Formula & Space group & System & Functional & Remark & Result \\
\hline
BaLaZr$_2$N$_5$ & #123 & - & PBEsol & - & N(E) within ~0.4 eV of E$_F$ 0.577 states/eV per atom \\
OsSbTe(0 0 1) surface & #14 & 9.2 Å thick layer & optB88-vdW & doubtful: it includes the strain energy of another functional's geometry & surface energy per unit area 1.17 J m-2 \\
Sr$_2$Ag$_2$Ga & #15 & - & PET-MAD-S 1.6 (machine-learned potential) & - & K$_0$ 40 GPa \\
Zr3FeAl3Si2 & P31m & neutral Fe-on-Zr antisite, 27-atom cell & r2SCAN & doubtful & largest on-site spin moment 3.041 μB \\
Co$_6$AlGe & #123 & neutral cobalt vacancy (site 2 of 3), supercell of 32 atoms & SOGGA & doubtful & net spin magnetisation per cell 28.16 μB \\
PdGa & P213 & (001) surface, 9.8 Å film & N12 & doubtful: it includes the strain energy of another functional's geometry & surface energy per unit area 1.26 J m-2 \\
SnSi$_8$C(0 1 0) surface & #8 & 7.4 Å thick layer & PET-MAD-S 1.6 (machine-learned potential) & - & surface energy per unit area 1.27 J m-2 \\
CdZn$_2$SSe$_2$(1 0 0) surface & #119 & 6.0 Å thick layer & PBEsol & - & E$_{vac}$ − E$_{VBM}$ 5.56 eV \\